With rev-vdW-DF2//r²SCAN+rVV10, we obtain for NH2 adsorbed on Ge(111), with one Cl on each top Ge atom (coverage 0.80 per nm², intact) (remark: not checked against measurements; distant slab atoms move, so it may depend on the cell's size) a binding energy to the surface (negative if bound) of -1.16 eV.
Calculations on atomic F on Si-terminated IrSi(011) (b < a < c setting) with 15.3 Si per nm² preadsorbed (surface cell area 1.57 nm²) with r²SCAN+rVV10//rev-vdW-DF2 (remark: the same calculation in rev-vdW-DF2 missed its lab check on clean surfaces; the surface itself rearranges; the layer is metastable) yield a ΔE_ads (negative for stable adsorption) of -5.64 eV and a change in adsorption energy relative to the clean surface (positive = weaker binding) of -0.15 eV.
Calculations on Ru(C6H6)(chd) adsorbed on Al-terminated RuAl(100) precovered with 1.9 CH3CH(CH2)CH3 per nm² (1.61 nm² cell, chd: 1,3-cyclohexadiene) with rev-vdW-DF2 (remark: this method missed its lab check on clean surfaces) yield a ΔE_ads (negative for stable adsorption) of -0.78 eV.
Calculations on HF adsorbed on the Rh(100) surface with RPBE//rev-vdW-DF2 (remark: the same calculation in rev-vdW-DF2 missed its lab check) yield a ΔE_ads (negative for stable adsorption) of -0.03 eV.
With rev-vdW-DF2, we obtain for CH3/Ru(0001) precovered with tmm at a density of 2.9 nm⁻² (1.02 nm² cell, tmm: trimethylenemethane) (remark: this method missed its lab check on clean surfaces) a ΔE_ads (negative for stable adsorption) of -1.84 eV and a change in adsorption energy relative to the clean surface (positive = weaker binding) of 0.64 eV.
Calculations on HBr/ScSi(010) (Sc/Si-terminated, axis convention c < a < b) with RPBE//rev-vdW-DF2 (remark: the same calculation in rev-vdW-DF2 missed its lab check; some starts fell apart, so it may be short-lived) yield a ΔE_ads (negative for stable adsorption) of -0.05 eV.
With r²SCAN+rVV10//rev-vdW-DF2, we obtain for NO adsorbed on Mo(110) precovered with 8.9 Cl per nm² (1.12 nm² cell) (remark: the same calculation in rev-vdW-DF2 missed its lab check on clean surfaces) a ΔE_ads (negative for stable adsorption) of -2.45 eV and a change in adsorption energy relative to the clean surface (positive = weaker binding) of 1.51 eV.
With RPBE-D3//r²SCAN+rVV10, we obtain for WF6 adsorbed on fluorinated bixbyite In2O3(111) with 10.1 F per nm² (adsorbed as the whole molecule, 0.56 per square nanometre) (remark: not checked against measurements; one of several forms of this termination; a bond of the surface opens) a binding energy to the surface (negative if bound) of -0.26 eV.
With r²SCAN+rVV10, we obtain for PH3 on the bare TaC(100) surface (adsorbed as the whole molecule, 0.78 per square nanometre) (remark: this method missed its lab check) a binding energy to the surface (negative if bound) of -1.04 eV.
Calculations on NO adsorbed on chlorinated rutile TiO2(110), with 2.6 terminal Cl and 2.6 bridging Cl per nm² (coverage 0.87 per nm², intact) with HSE06-D3//r²SCAN+rVV10 (remark: not checked against measurements; depends on the slab's thickness) yield a binding energy to the surface (negative if bound) of -0.44 eV.
With rev-vdW-DF2, we obtain for AlMe2(OiPr) adsorbed on bare θ-TaN(0001), ending in Ta (coverage 1.12 per nm², intact) (remark: the same calculation in r2SCAN+rVV10 missed its lab check; counts from the monomer, though the vapour can be largely dimers; the surface is metastable, as it has a lower form; at best metastable, as a reacted form is lower in r2SCAN+rVV10) a binding energy to the surface (negative if bound) of -2.95 eV.
With r²SCAN+rVV10, we obtain for adsorbed O3 on a hydroxylated α-Al2O3(0001) slab with 5.1 terminal OH and 5.1 bridging OH per square nanometre (adsorbed as the whole molecule, 0.73 per square nanometre) (remark: not checked against measurements; a bond of the surface opens) a binding energy to the surface (negative if bound) of -0.49 eV.
Calculations on SiF2I2 adsorbed on silicon-terminated ZrSi2(021) (lattice axes c < a < b) with r²SCAN+rVV10//rev-vdW-DF2 (remark: the same calculation in rev-vdW-DF2 missed its lab check; some starts fell apart, so it may be short-lived) yield a ΔE_ads (negative for stable adsorption) of -0.55 eV and a ΔE_f [HF(g)/SiH4(g)/HI(g)/H2(g) reference] of -4.54 eV.
With optB88-vdW//rev-vdW-DF2, we obtain for WOCl4 adsorbed on Si-terminated tetragonal WSi2(112) precovered with 12.1 O per nm² (1.24 nm² cell) (remark: the same calculation in rev-vdW-DF2 missed its lab check on clean surfaces; the surface itself rearranges; it may split as it lands; may include a further rebuilding of the surface) a ΔE_ads (negative for stable adsorption) of -1.62 eV.
Calculations on adsorbed Mo(CO)6 on the hydroxylated (001) surface of monoclinic HfO2, with 7.6 bridging OH groups per nm² (adsorbed as the whole molecule, 0.95 per square nanometre) with rev-vdW-DF2//r²SCAN+rVV10 (remark: not checked against measurements) yield a binding energy to the surface (negative if bound) of -0.53 eV.
Calculations on CH4 adsorbed on fluorinated bixbyite Y2O3(111) with 9.3 F per nm² (adsorbed as the whole molecule, 0.52 per square nanometre) with r²SCAN+rVV10 (remark: not checked against measurements; one of several forms of this termination) yield a binding energy to the surface (negative if bound) of -0.21 eV.
Calculations on Ta(NMe2)5 adsorbed on α-cristobalite SiO2(101) with 4.9 F per nm² (adsorbed as the whole molecule, 0.61 per square nanometre) with rev-vdW-DF2//r²SCAN+rVV10 (remark: not checked against measurements) yield a binding energy to the surface (negative if bound) of -0.54 eV.
Calculations on H2 on Al-terminated Al3Ta(110) with 10.0 C atoms per nm² preadsorbed (surface cell area 1.4 nm²) with RPBE//rev-vdW-DF2 (remark: the same calculation in rev-vdW-DF2 missed its lab check on clean surfaces; the surface itself rearranges; the layer rearranges into a lower form than its reference; may include a further rebuilding of the surface) yield a ΔE_ads (negative for stable adsorption) of 0.01 eV and a change in adsorption energy relative to the clean surface (positive = weaker binding) of 0.00 eV.
Calculations on adsorbed SiCl3I on Ni–Si-terminated NiSi(010) (lattice constants ordered b < a < c) with rev-vdW-DF2 (remark: this method missed its lab check) yield a ΔE_ads (negative for stable adsorption) of -0.62 eV and a ΔE_f [HCl(g)/SiH4(g)/HI(g)/H2(g) reference] of -3.62 eV.
Calculations on Si2H6 on GaN(0001) with 75% of top Ga sites capped by OH and 25% by H2O (adsorbed as the whole molecule, 0.95 per square nanometre) with RPBE-D3//r²SCAN+rVV10 (remark: not checked against measurements; the slab has an unscreened polarization field; the surface is metastable, as it has a lower form) yield a binding energy to the surface (negative if bound) of -0.27 eV.
Calculations on RuCp2 adsorbed on GaAs(100)-(2×2), ending in As dimers with one H each (adsorbed as the whole molecule, 0.78 per square nanometre) with r²SCAN+rVV10 (remark: not checked against measurements) yield a binding energy to the surface (negative if bound) of -0.65 eV.
Calculations on CH3OH on CO-precovered Ir(111) (7.8 CO/nm²) (surface cell area 1.03 nm²) with r²SCAN+rVV10//rev-vdW-DF2 (remark: the same calculation in rev-vdW-DF2 missed its lab check on clean surfaces; the layer rearranges into a higher form than its reference, and a lower one may exist) yield a ΔE_ads (negative for stable adsorption) of -0.65 eV and a change in adsorption energy relative to the clean surface (positive = weaker binding) of 0.25 eV.
Calculations on HBr adsorbed on fluorinated monoclinic ZrO2(001), with 7.5 bridging F per nm² (coverage 0.93 per nm², intact) with ωB97M-V//r²SCAN+rVV10 (remark: not checked against measurements; at best metastable, as a reacted form is lower in r2SCAN+rVV10) yield a binding energy to the surface (negative if bound) of -0.58 eV.
Calculations on ZrCl4 on the bare InAs(110) surface (adsorbed as the whole molecule, 0.64 per square nanometre) with r²SCAN+rVV10 (remark: this method missed its lab check) yield a binding energy to the surface (negative if bound) of -1.31 eV.